First-principles data

crystal	symmetry	theory	fraction of the CBM spin texture along a single axis (r2SCAN) [%]	overall uniaxial spin fraction at the conduction band minimum in r²SCAN [%]	valence-band-edge valley splitting calculated with r²SCAN [meV]
MgIn2Se4 (magnesium indium selenide)	I-4, no. 82	r²SCAN with spin-orbit coupling	50	50	0.000